Calculated properties

## YCr3Ti4O12 in Im-3
r2SCAN+U results
density: 4.96 g/cm³
states at Fermi level: 0.153 per eV per atom

## β-AuSe in C2/m
r2SCAN+rVV10 results
density: 9.78 g/cm³
energy above competing phases: -55 meV/atom
cohesive energy: 3.35 eV/atom
states at Fermi level: 0.04 per eV per atom